| formula | symmetry | method | mean density of states in a window of roughly ±0.4 eV centred on E_F [states/eV per atom] | arithmetic mean of the Voigt and Reuss shear moduli [GPa] | aggregate Young's modulus Y (VRH) [GPa] | max. Γ phonon freq. (computed cell) [cm-1] | Sc3CoAl3Ge2–Sc3CoAl3Si2 mixing energy (P-62m endmembers as reference) [meV/atom] | VRH Poisson's ratio |
|---|---|---|---|---|---|---|---|---|
| Al3CoSc3SiGe | P-6 | DFT-HSE06 | 0.233 | 91.59 | 216.3 | 387.9 | 0.078 | 0.181 |